At the HSE level, monoclinic BiAsSb<sub>2</sub>Se<sub>3</sub>Te<sub>3</sub> (Pm, no. 6) (remark: doubtful: the step to a band edge, which was taken from another method's bands, may not hold here) shows a computed band gap E<sub>g</sub> of 0.42 eV.

At the GGA-PBEsol level, orthorhombic Mg<sub>2</sub>Cd<sub>2</sub>S<sub>2</sub>TeSe (Cmm2, no. 35) shows a density of 4.221 g/cc, a mean NN distance of 2.540 Å, an average distance between Se and its 4 nearest neighbours of 2.610 Å and an average distance between Te and its 4 nearest neighbours of 2.735 Å.